DFT results

Crystal & Symmetry & System & Functional & Electronic DOS in a window of about ±0.2 eV centered on the Fermi energy [states/eV per atom] & Average electron speed at the Fermi level [10⁵ m/s] & Total energy per atom referenced to zero strain [meV atom⁻¹] & Average in-plane stress (σ$_{xx}$ + σ$_{yy}$)/2 (tensile > 0) [GPa] \\
\hline
WC-type CrC & P-6m2 & -2% biaxial strain in the (0001) plane & rSCAN & 0.276 & 4.069 & 15.84 & -15.48 \\